We ran vdW-DF2 on Ti3Ru2Au (P4/mmm) (remark: doubtful: it includes the strain energy of another functional's geometry) and found that its formation enthalpy is -0.53 eV per atom.
We ran HISS on the (111) surface of Sc6In2N (Fm-3m) (10.3 Å film) and found that its calculated electronic band gap is 0.00 eV.
We ran HSE12s+SOC on the Cu₂Ba₃O₅(010) surface (Immm, orthorhombic) (4.0 Å thick film) (remark: doubtful: this k-mesh is coarse for a metal) and found that its EA is 2.99 eV.
When Pt_Pd in PdIrHf₄ (P4/mcc, tetragonal) (1 out of 4) is calculated with DFT-r2SCAN, the length of lattice vector a is 6.497 Å, the c lattice constant is 5.575 Å, the mean dopant–neighbour distance over the 10 closest atoms is 2.825 Å and the atomic volume change ΔΩ/Ω0 is 0.081 %.
We ran HISS on AuPd₃Ca₂Si₄ (P4̄m2, tetragonal) and found that its density of states within about 0.4 eV of the Fermi energy is 0.360 states/eV per atom.
When the OsK₂RbO₄(100) surface (I4̄m2, tetragonal) (12.7 Å thick film) is calculated with WC, the highest spin moment of any atom is 0.651 μB.
We ran DFT-r2SCAN on Cuᵢ× in B₆P₅Sb (Cm, monoclinic) (48-atom host supercell) and found that its maximum host-atom displacement is 0.117 Å.
We ran DFT-HSE06 on V_Co× in Hf₃Co₂Si₄ (C2/m, monoclinic) (pure-element reservoirs, 27-atom supercell) (remark: doubtful: it includes the strain energy of another functional's geometry) and found that its E_f is 0.95 eV.